Simulation summary

Q: What does r2SCAN on HSE06 geometries give for the Mg–Ga complex (Mg_Si–Ga_Si) in 4H-silicon carbide (4H crystal, complex on hexagonal (h) and cubic (k) silicon sites, Q = 0, electron spin 3/2, roughly Cs geometry) (remark: such values missed their lab check; not corrected for spin contamination; values under 150 MHz may be the supercell's)?
A: The spin-spin contribution to the zero-field splitting D is -321 MHz and the magnitude of the transverse zero-field splitting from dipolar spin-spin coupling alone is 13 MHz.